Computed values

yttrium and phosphorus co-doped Hf$_{0.5}$Zr$_{0.5}$O$_2$, antipolar orthorhombic phase (Pbca), at 3.12% and 3.12% of cation sites, respectively, zero external stress, random alloy modelled by one Hf$_{15}$Zr$_{15}$YPO$_{64}$ SQS by r²SCAN+rVV10 -> effective coordination number of P 4.0, average bond length of P 1.560 angstrom, effective coordination number of O 3.2, average bond length of O 2.100 angstrom